First-principles data

[Boltzmann equation in r²SCAN, with K's mass set to 133] K₂PbO₃ (P6₃/mcm, no. 193), temperature: 300, mass of: K, mass: 133.0: mean lattice thermal conductivity at 300 K by the Boltzmann equation in r2SCAN, with one element's mass changed = 2.98 W/(m K), lattice thermal conductivity in its best direction at 300 K by the Boltzmann equation in r2SCAN, with one element's mass changed = 3.37 W/(m K), lattice thermal conductivity in its worst direction at 300 K by the Boltzmann equation in r2SCAN, with one element's mass changed = 2.21 W/(m K), ratio of the best direction's lattice thermal conductivity to the worst's at 300 K by the Boltzmann equation in r2SCAN, with one element's mass changed = 1.52, mean lattice thermal conductivity with one isotope of each element at 300 K by the Boltzmann equation in r2SCAN, with one element's mass changed = 3.01 W/(m K), mean width of the phonons, as a share of their frequency, at 300 K by the Boltzmann equation in r2SCAN, with one element's mass changed = 2.43 %
[Boltzmann equation in r²SCAN, with Ca's mass set to 87.6] CaWO₄ (I4₁/a, no. 88), temperature: 300, mass of: Ca, mass: 87.6: mean lattice thermal conductivity at 300 K by the Boltzmann equation in r2SCAN, with one element's mass changed = 2.81 W/(m K), lattice thermal conductivity in its best direction at 300 K by the Boltzmann equation in r2SCAN, with one element's mass changed = 2.85 W/(m K), lattice thermal conductivity in its worst direction at 300 K by the Boltzmann equation in r2SCAN, with one element's mass changed = 2.72 W/(m K), ratio of the best direction's lattice thermal conductivity to the worst's at 300 K by the Boltzmann equation in r2SCAN, with one element's mass changed = 1.05, mean lattice thermal conductivity with one isotope of each element at 300 K by the Boltzmann equation in r2SCAN, with one element's mass changed = 2.82 W/(m K), mean width of the phonons, as a share of their frequency, at 300 K by the Boltzmann equation in r2SCAN, with one element's mass changed = 2.68 %
[Boltzmann equation in r²SCAN, with Zr's mass set to 178.5] Ba₃Zr₂O₇ (I4/mmm, no. 139), temperature: 300, mass of: Zr, mass: 178.5: mean lattice thermal conductivity at 300 K by the Boltzmann equation in r2SCAN, with one element's mass changed = 3.12 W/(m K), lattice thermal conductivity in its best direction at 300 K by the Boltzmann equation in r2SCAN, with one element's mass changed = 3.67 W/(m K), lattice thermal conductivity in its worst direction at 300 K by the Boltzmann equation in r2SCAN, with one element's mass changed = 2.01 W/(m K), ratio of the best direction's lattice thermal conductivity to the worst's at 300 K by the Boltzmann equation in r2SCAN, with one element's mass changed = 1.83, mean lattice thermal conductivity with one isotope of each element at 300 K by the Boltzmann equation in r2SCAN, with one element's mass changed = 3.13 W/(m K), mean width of the phonons, as a share of their frequency, at 300 K by the Boltzmann equation in r2SCAN, with one element's mass changed = 4.05 %
[Boltzmann equation in r²SCAN+rVV10, with Ca's mass set to 24.3] CaBi₂Te₄ (R-3m, no. 166), temperature: 300, mass of: Ca, mass: 24.3: mean lattice thermal conductivity at 300 K by the Boltzmann equation in r2SCAN, with one element's mass changed = 2.12 W/(m K), lattice thermal conductivity in its best direction at 300 K by the Boltzmann equation in r2SCAN, with one element's mass changed = 2.76 W/(m K), lattice thermal conductivity in its worst direction at 300 K by the Boltzmann equation in r2SCAN, with one element's mass changed = 0.85 W/(m K), ratio of the best direction's lattice thermal conductivity to the worst's at 300 K by the Boltzmann equation in r2SCAN, with one element's mass changed = 3.23, mean lattice thermal conductivity with one isotope of each element at 300 K by the Boltzmann equation in r2SCAN, with one element's mass changed = 2.14 W/(m K), mean width of the phonons, as a share of their frequency, at 300 K by the Boltzmann equation in r2SCAN, with one element's mass changed = 1.74 %
[Boltzmann equation in r²SCAN, with Ga's mass set to 27] chalcopyrite CuGaTe₂ (I-42d, no. 122), temperature: 300, mass of: Ga, mass: 27.0: mean lattice thermal conductivity at 300 K by the Boltzmann equation in r2SCAN, with one element's mass changed = 10.87 W/(m K), lattice thermal conductivity in its best direction at 300 K by the Boltzmann equation in r2SCAN, with one element's mass changed = 11.06 W/(m K), lattice thermal conductivity in its worst direction at 300 K by the Boltzmann equation in r2SCAN, with one element's mass changed = 10.49 W/(m K), ratio of the best direction's lattice thermal conductivity to the worst's at 300 K by the Boltzmann equation in r2SCAN, with one element's mass changed = 1.05, mean lattice thermal conductivity with one isotope of each element at 300 K by the Boltzmann equation in r2SCAN, with one element's mass changed = 11.22 W/(m K), mean width of the phonons, as a share of their frequency, at 300 K by the Boltzmann equation in r2SCAN, with one element's mass changed = 0.98 %
[Boltzmann equation in r²SCAN, with Hg's mass set to 65] CuHg₂AlS₄ (I-4, no. 82), temperature: 300, mass of: Hg, mass: 65.0: mean lattice thermal conductivity at 300 K by the Boltzmann equation in r2SCAN, with one element's mass changed = 1.72 W/(m K), lattice thermal conductivity in its best direction at 300 K by the Boltzmann equation in r2SCAN, with one element's mass changed = 1.87 W/(m K), lattice thermal conductivity in its worst direction at 300 K by the Boltzmann equation in r2SCAN, with one element's mass changed = 1.64 W/(m K), ratio of the best direction's lattice thermal conductivity to the worst's at 300 K by the Boltzmann equation in r2SCAN, with one element's mass changed = 1.14, mean lattice thermal conductivity with one isotope of each element at 300 K by the Boltzmann equation in r2SCAN, with one element's mass changed = 1.72 W/(m K), mean width of the phonons, as a share of their frequency, at 300 K by the Boltzmann equation in r2SCAN, with one element's mass changed = 5.19 %
[Boltzmann equation in r²SCAN, with Sr's mass set to 137.3] Sr₃Si₂As₄ (C2/c, no. 15), temperature: 300, mass of: Sr, mass: 137.3: mean lattice thermal conductivity at 300 K by the Boltzmann equation in r2SCAN, with one element's mass changed = 2.38 W/(m K), lattice thermal conductivity in its best direction at 300 K by the Boltzmann equation in r2SCAN, with one element's mass changed = 2.75 W/(m K), lattice thermal conductivity in its worst direction at 300 K by the Boltzmann equation in r2SCAN, with one element's mass changed = 2.16 W/(m K), ratio of the best direction's lattice thermal conductivity to the worst's at 300 K by the Boltzmann equation in r2SCAN, with one element's mass changed = 1.27, mean lattice thermal conductivity with one isotope of each element at 300 K by the Boltzmann equation in r2SCAN, with one element's mass changed = 2.40 W/(m K), mean width of the phonons, as a share of their frequency, at 300 K by the Boltzmann equation in r2SCAN, with one element's mass changed = 1.20 %
[Boltzmann equation in r²SCAN, with Na's mass set to 7] NaInS₂ (R-3m, no. 166), temperature: 300, mass of: Na, mass: 7.0: mean lattice thermal conductivity at 300 K by the Boltzmann equation in r2SCAN, with one element's mass changed = 3.14 W/(m K), lattice thermal conductivity in its best direction at 300 K by the Boltzmann equation in r2SCAN, with one element's mass changed = 3.73 W/(m K), lattice thermal conductivity in its worst direction at 300 K by the Boltzmann equation in r2SCAN, with one element's mass changed = 1.95 W/(m K), ratio of the best direction's lattice thermal conductivity to the worst's at 300 K by the Boltzmann equation in r2SCAN, with one element's mass changed = 1.92, mean lattice thermal conductivity with one isotope of each element at 300 K by the Boltzmann equation in r2SCAN, with one element's mass changed = 3.14 W/(m K), mean width of the phonons, as a share of their frequency, at 300 K by the Boltzmann equation in r2SCAN, with one element's mass changed = 3.79 %
[Boltzmann equation in r²SCAN+rVV10, with Al's mass set to 112.4] defect chalcopyrite CdAl₂Te₄ (I-4, no. 82), temperature: 300, mass of: Al, mass: 112.4: mean lattice thermal conductivity at 300 K by the Boltzmann equation in r2SCAN, with one element's mass changed = 3.65 W/(m K), lattice thermal conductivity in its best direction at 300 K by the Boltzmann equation in r2SCAN, with one element's mass changed = 4.15 W/(m K), lattice thermal conductivity in its worst direction at 300 K by the Boltzmann equation in r2SCAN, with one element's mass changed = 3.40 W/(m K), ratio of the best direction's lattice thermal conductivity to the worst's at 300 K by the Boltzmann equation in r2SCAN, with one element's mass changed = 1.22, mean lattice thermal conductivity with one isotope of each element at 300 K by the Boltzmann equation in r2SCAN, with one element's mass changed = 3.69 W/(m K), mean width of the phonons, as a share of their frequency, at 300 K by the Boltzmann equation in r2SCAN, with one element's mass changed = 1.00 %
[Boltzmann equation in r²SCAN+rVV10, with Rb's mass set to 132.9] Rb₂SnAs₂ (Ibam, no. 72), temperature: 300, mass of: Rb, mass: 132.9: mean lattice thermal conductivity at 300 K by the Boltzmann equation in r2SCAN, with one element's mass changed = 0.79 W/(m K), lattice thermal conductivity in its best direction at 300 K by the Boltzmann equation in r2SCAN, with one element's mass changed = 1.34 W/(m K), lattice thermal conductivity in its worst direction at 300 K by the Boltzmann equation in r2SCAN, with one element's mass changed = 0.46 W/(m K), ratio of the best direction's lattice thermal conductivity to the worst's at 300 K by the Boltzmann equation in r2SCAN, with one element's mass changed = 2.95, mean lattice thermal conductivity with one isotope of each element at 300 K by the Boltzmann equation in r2SCAN, with one element's mass changed = 0.80 W/(m K), mean width of the phonons, as a share of their frequency, at 300 K by the Boltzmann equation in r2SCAN, with one element's mass changed = 4.04 %
[Boltzmann equation in r²SCAN, with Li's mass set to 63.5] wurtz-kesterite Li₂ZnSnS₄, temperature: 300, mass of: Li, mass: 63.5: mean lattice thermal conductivity at 300 K by the Boltzmann equation in r2SCAN, with one element's mass changed = 6.40 W/(m K), lattice thermal conductivity in its best direction at 300 K by the Boltzmann equation in r2SCAN, with one element's mass changed = 6.86 W/(m K), lattice thermal conductivity in its worst direction at 300 K by the Boltzmann equation in r2SCAN, with one element's mass changed = 5.86 W/(m K), ratio of the best direction's lattice thermal conductivity to the worst's at 300 K by the Boltzmann equation in r2SCAN, with one element's mass changed = 1.17, mean lattice thermal conductivity with one isotope of each element at 300 K by the Boltzmann equation in r2SCAN, with one element's mass changed = 6.56 W/(m K), mean width of the phonons, as a share of their frequency, at 300 K by the Boltzmann equation in r2SCAN, with one element's mass changed = 2.02 %
[Boltzmann equation in r²SCAN, with Ca's mass set to 120] double perovskite Ca₂ScNbO₆, temperature: 300, mass of: Ca, mass: 120.0: mean lattice thermal conductivity at 300 K by the Boltzmann equation in r2SCAN, with one element's mass changed = 4.09 W/(m K), lattice thermal conductivity in its best direction at 300 K by the Boltzmann equation in r2SCAN, with one element's mass changed = 4.45 W/(m K), lattice thermal conductivity in its worst direction at 300 K by the Boltzmann equation in r2SCAN, with one element's mass changed = 3.84 W/(m K), ratio of the best direction's lattice thermal conductivity to the worst's at 300 K by the Boltzmann equation in r2SCAN, with one element's mass changed = 1.16, mean lattice thermal conductivity with one isotope of each element at 300 K by the Boltzmann equation in r2SCAN, with one element's mass changed = 4.11 W/(m K), mean width of the phonons, as a share of their frequency, at 300 K by the Boltzmann equation in r2SCAN, with one element's mass changed = 3.10 %